{"formula": "La-Rh-Cu compound La2Rh2Cu", "sg": "Immm, No. 71", "xc": "r2SCAN", "free-carrier plasma energy without interband screening [eV]": 3.91, "lowest bare plasma energy over all polarisations [eV]": 3.25, "first (lowest) plasmon energy [eV]": 10.00, "total solar absorptance of an opaque surface [%]": 46, "visible light transmission (VLT) through a 10 nm film [%]": 24, "hyperbolic bandwidth [eV]": 0.00}